First-principles data

PBEsol gives Ti3In3Al2 [P-62m] (remark: without LO-TO splitting) a highest phonon wavenumber at q = 0 (without LO–TO splitting) of 323 cm^-1.

WC gives the (11-20) facet of V₃Mo₂ [R-3m] (8.5 Å film) a vacuum work function of 4.67 eV.

r2SCAN+D3(BJ)-ATM predicts that Ca at the Mg position (Ca_{Mg}) (site 2 of 2) in Mg₂SnSiAs₄ [I-4] (1 in 10) has a theoretical widest DOS gap near the Fermi level EF of 1.565 eV and a theoretical gap between the highest occupied and lowest unoccupied levels of 1.565 eV.

PBEsol predicts that the (010) facet of PdZn₅ [Amm2] (5.6 Å film) has a vacuum work function of 4.47 eV.

PBEsol gives Pb₄STe₂Se [I4/mmm] an average volume per atom of 30.4 Å³/atom.

rev-vdW-DF2 predicts that the (110) facet of Ca₄ZrPd₅ [P4/mmm] (9.7 Å film) has a theoretical E_gap of 0.00 eV.

HSE06 gives the (010) facet of PdNiTe [Pnma] (7.5 Å film) a DOS within ~0.2 eV of EF of 0.423 states/eV per atom.

PBEsol gives Zn at the Ga position (Zn_{Ga}) (site 1 of 3) in InGa₅P₄As₂ [C222] (1 in 10) a substitution energy of 0.76 eV.

HSE06 gives the (110) surface of Sr2MgZn [Fm-3m] (11.2 Å film) a DOS within ~0.2 eV of EF of 0.751 states/eV per atom.

N12 predicts that MgHg₂Se₂S [P1] has a formation energy referenced to the Cm phases of MgHg₂S₃ and MgHg₂Se₃ of -0.032 meV per atom.

HSE06 predicts that Cd₃Zn₂SeTe₄ [I-4m2] has a lattice parameter a of 4.455 angstrom, a c-axis length of 31.62 angstrom, a mass density of 5.594 g/cc, a mean nearest-neighbour distance of 2.710 angstrom and a minimum atomic pair distance r_min of 2.563 angstrom.

LDA predicts that a neutral missing Ta atom (V_{Ta}) (6-fold site) in Ta₂WCN₂ [P1] (36-atom cell, from the pure elements) (remark: doubtful: it includes the strain energy of another functional's geometry) has a formation energy E_f of 5.23 eV.

HSE06 gives the (001) surface of ScNbGe [I4/mmm] (14.8 Å film) (remark: doubtful: it includes the strain energy of another functional's geometry) a surface formation energy of 1.00 J/m².

PBEsol gives PtAg₃Zn₄ [P4/mmm] (remark: without LO-TO splitting) a highest phonon wavenumber at q = 0 (without LO–TO splitting) of 198 cm^-1.

PBEsol predicts that neutral interstitial As (Asᵢ) in LaY₃As₄ [Cmmm] (48-atom cell, from the pure elements) has a formation energy E_f of 2.60 eV.

r2SCAN+D3(BJ) predicts that a neutral missing Te atom (V_{Te}) in Hf₂ZrS₄Te₂ [P-3m1] (36-atom cell, from the pure elements) has a formation energy E_f of 3.14 eV.

HSE06 predicts that the (11-20) facet of ThCd₂ [P6/mmm] (10.0 Å film) has a theoretical E_gap of 0.00 eV.

PBEsol predicts that Hf substituting for Zr in Mg2ZrRh4Ge [P4/mmm] (1 in 4) has a DOS within ~0.4 eV of EF of 0.291 states/eV per atom.

r²SCAN predicts that Cs substituting for Ba in cubic perovskite BaNbO3 [Pm-3m] (1 in 8) (remark: doubtful) has a substitution energy of 2.02 eV.

HSEsol+SOC predicts that BaPd₂Ga [R-3m] has a DOS within ~0.2 eV of EF of 0.411 states/eV per atom and a mean magnitude of the group velocity on the Fermi surface of 5.947 10⁵ m/s.

HSE06 predicts that the (10-10) facet of Sc₃GaO [P6₃/mmc] (10.5 Å film) has a vacuum work function of 3.94 eV.

r²SCAN predicts that AuCu5 [P-62m] has an average volume per atom of 12.6 Å³/atom.

PBEsol gives PdTl₂BrCl₅ [I4mm] (remark: doubtful) an electron effective mass of 0.50 m₀.

LDA gives ordered Sb₂Se₀.₅Te₂.₅ [Cm] a theoretical gap between the highest occupied and lowest unoccupied levels of 0.128 eV.

PBEsol gives the (100) facet of In₂Se₅ [I4/m] (3.6 Å film) a vacuum work function of 5.91 eV.

r2SCAN+SOC predicts that the (11-20) facet of ε-tungsten hemicarbide (7.8 Å film) has a DOS within ~0.2 eV of EF of 0.608 states/eV per atom.

HSE06 gives the (110) facet of MnFe₃PtPd [Pmm2] (8.5 Å film) a vacuum work function of 4.52 eV.

r²SCAN gives the (100) facet of YCuBC [P4/nmm] (3.5 Å film) a mean nearest-neighbour distance of 1.833 angstrom, a slab thickness d between the centres of the outermost atoms of 1.514 angstrom and a minimum atomic pair distance r_min of 1.430 angstrom.

r2SCAN+SOC gives Al substituting for Ge (site 3 of 3) in Rh4Ge3Si [Pm] (1 in 12) a DOS within ~0.4 eV of EF of 0.406 states/eV per atom.

mBEEF gives H substituting for O (site 3 of 4) in NbVO5 [Pnma] (1 in 20) (remark: doubtful: the moment doesn't fit the electron count, so bands are partly filled on this k-mesh) a theoretical widest DOS gap near the Fermi level EF of 2.221 eV and a theoretical gap between the highest occupied and lowest unoccupied levels of 0.000 eV.

rVV10 gives SnPb₆GeSe₈ [Cm] an average volume per atom of 31.5 Å³/atom.

TASK predicts that PdPtSi2S6 [Cm] has a theoretical E_gap of 1.62 eV.